Formula  Space group  Theory  Result
Y₂Te₃ (diyttrium tritelluride)  P2₁/m  r²SCAN+rVV10 shifted to the HSE06 gap  calculated absorption onset relative to the band gap 0.54 eV; direct optical absorption onset E_onset at 10 μm⁻¹ 2.25 eV; direct absorption coefficient at 589 nm 3.7 per μm; theoretical maximum power conversion efficiency of a 0.5 μm thick solar cell from direct absorption 20.5 %
Pd5AuGa6  Cmmm  r2SCAN  color coordinate L* 82; CIELAB red-green coordinate a* 0.00; CIELAB b* 7; CIE 1976 a,b chroma 7
Mg7Bi  Fm-3m  r2SCAN  Bi 6s electron count per atom (filled states) 1.9; E_F-referenced center of mass of the occupied Bi 6s partial DOS -11.33 eV; Bi 6p electron count per atom (filled states) 4.7; E_F-referenced center of mass of the occupied Bi 6p partial DOS -3.17 eV
intermetallic Mg₃Ni₂  R-3  r2SCAN  avg. Bader charge (Mg) 1.47 e; avg. Bader charge (Ni) -2.21 e
BiAsN  C2/m  r²SCAN+rVV10  calculated band-gap energy 0.21 eV
NiCoP2S6  C2  r²SCAN+rVV10 shifted to the HSE06 gap  long-wavelength index of refraction 2.55; high-frequency dielectric constant 6.50; optical constant n at 589 nm 2.70; long-wavelength refractive-index anisotropy 0.418; Δn(589 nm) 0.509; reciprocal dispersive power 12
YAg2In  Fm-3m  r2SCAN  avg. Bader vol. (Y) 15.6 Å^3; avg. Bader vol. (Ag) 22.8 Å^3; avg. Bader vol. (In) 22.8 Å^3
niobium manganese aluminum boride Nb₂Mn₅AlB₂  P4/mbm  r2SCAN  density of states at the Fermi energy 0.35 per eV per atom